Calculated properties

According to ωB97X-D3(BJ), gaseous [TaF5]2 (name: tantalum pentafluoride dimer) has a q_Hirshfeld per Ta atom of 0.94 e, a minimum Hirshfeld atomic charge q(F) of -0.21 e and a highest Hirshfeld charge on any F atom of -0.16 e.